According to HSE06+SOC, electrons in HfTi2O6 (C2/m) has a S at carrier concentration 1e+18 cm⁻³ and T = 600 K of -687 μV K⁻¹, a S at carrier concentration 1e+19 cm⁻³ and T = 600 K of -489 μV K⁻¹, a S at carrier concentration 1e+20 cm⁻³ and T = 600 K of -296 μV K⁻¹ and a S at carrier concentration 1e+21 cm⁻³ and T = 600 K of -129 μV K⁻¹.
According to r²SCAN, rhombohedral Mg2ScTaO6 (R3, rhombohedral) (at 600 K) has a wavenumber below which vibrational modes carry 50% of the heat current of 71 1/cm and a wavenumber below which vibrational modes carry 90% of the heat current of 196 1/cm.